{"formula": "trigonal InB3N3As", "sg": "P3m1, no. 156", "xc": "WC", "remark": "doubtful: it includes the strain energy of another functional's geometry", "formation energy from the elements [eV per atom]": -0.06}
{"formula": "monoclinic CaIn2S3O", "sg": "Cm, no. 8", "xc": "SevenNet-l3i5 (machine-learned potential)", "G_VRH [GPa]": 24.65, "Young's modulus E in the Hill approximation [GPa]": 63.91, "Poisson's ratio ν_H in the Hill approximation": 0.296, "aggregate compressional wave velocity V_P [km s⁻¹]": 4.524, "S-wave velocity of the polycrystalline material [km s⁻¹]": 2.434, "Debye temperature from elastic constants [K]": 289.8}
{"formula": "tetragonal Ta2Se", "sg": "P4/nmm, no. 129", "case": "-1.6% strain applied along the [110] axis", "xc": "rVV10", "lowest Γ-point phonon frequency excluding acoustic modes (imaginary reported as negative) [1/cm]": 41.72}
{"formula": "cubic Pt6Ag2B", "sg": "Fm-3m, no. 225", "xc": "PBEsol", "formation energy from the elements [eV per atom]": -0.10}
{"formula": "trigonal Co2ZnGe2", "sg": "P-3m1, no. 164", "case": "cell parameters taken from Co2SiGe2", "xc": "HISS", "DOS within ~0.2 eV of E_F [states/eV per atom]": 0.328}
{"formula": "tetragonal LaIr2Al2", "sg": "I4/mmm, no. 139", "xc": "vdW-DF3-opt2", "atomic volume [Å³/atom]": 18.9}
{"formula": "rhombohedral Ga6AlN7", "sg": "R3m, no. 160", "xc": "r2SCAN", "electron effective mass [mₑ]": 0.19}
{"formula": "hexagonal Cd2SrBr6", "sg": "P-62m, no. 189", "xc": "r2SCAN", "remark": "doubtful", "orientationally averaged effective hole mass (harmonic average) [mₑ]": 1.552}
{"formula": "monoclinic Ge2STeSe2", "sg": "Cm, no. 8", "xc": "rev-vdW-DF2", "formation energy from the elements [eV per atom]": -0.17}
{"formula": "monoclinic LaAlSeS", "sg": "Pm, no. 6", "case": "+1.6% (001) biaxial strain", "xc": "r2SCAN", "strain energy [meV/atom]": 4.626, "⟨σ_∥⟩ (tension positive) [GPa]": 1.881}
{"formula": "monoclinic Na2YScSe3S", "sg": "Pm, no. 6", "xc": "HSE06", "atomic volume [Å³/atom]": 23.6}
{"formula": "SnSe2", "sg": "P63/mmc", "xc": "HSE06+D3(BJ)", "remark": "doubtful: it includes the strain energy of another functional's geometry", "formation energy from the elements [eV per atom]": -0.16, "experiment": "SnSe2 (P-3m1): formation enthalpy -124.7 kJ/mol (298 K)"}